crystal  symmetry  case  functional  remark  result
*RuOF4 → *RuOF3 + *F on CH3*-precovered Ru(0001), 5.9 CH3* nm⁻²  -  lateral cell area: 1.02 nm²  harmonic transition-state theory on optB88-vdW//rev-vdW-DF2  the same calculation in rev-vdW-DF2 missed its lab check on clean surfaces' barriers; the saddle has no imaginary mode on a rigid slab; any barrier to entering the layer is left out; may be too fast, as any rise to the separated fragments isn't counted  log₁₀ of the reaction probability per gas-surface collision at 300 °C, without blocking by the layer 0.0
Zn2SiO4 glass  -  reaction Si-O + NH3 → Si-NH2 + H-O of one molecule with one Si-O bond, at one 1.63 Å bond picked for a low transition state, with the attacked Si bonded to 4 O, and the leaving O to 1 Si and 2 Zn at angles of 112° and 141° to the bond, at the transition state  r2SCAN+rVV10  a learned potential made the glass; other bonds change too; the attacked bond doesn't fully break  Si(attacked)–O(leaving) distance 1.67 Å; Si–N distance (attacked atom to the molecule's N) 2.62 Å; r(N_mol···H_transferred) 1.88 Å; internuclear distance r from the migrating H to the leaving-group O 1.00 Å
pristine Rh(111)  -  surface Rh atom (bonded to H and 9 Rh; level with the adsorbate-free surface's top heavy atom; one of 2 alike) beside the adsorbed product of the step Me* → CH2* + H* (earlier: Me is adsorbed alone), adsorbed at an areal density of 1.01/nm²  r2SCAN ΔSCF on r2SCAN+rVV10 geometries  the product may have lower forms  Rh 3d5/2 core-level binding energy relative to E_F (calibrated against one experimental peak) 306.82 eV; Rh 3d5/2 BE shift from the substrate signal -0.40 eV; initial-state contribution to the Rh 3d5/2 core-level shift relative to the substrate peak -0.45 eV; final-state component of the Rh 3d5/2 CLS (referenced to the substrate line) 0.05 eV
bixbyite In2O3  Ia-3  Zr on In's site next to interstitial O, charge -1, C1 symmetry, local vibrational mode: the 4th highest of 5, mostly of atoms other than the defect's O  DFT-r2SCAN  its lab check passed, but had no case like this; may lie within the host's longitudinal optical band  harmonic wavenumber ν̃ 649 cm^-1; harmonic LVM frequency with the defect's ¹⁶O replaced by ¹⁸O 646 cm^-1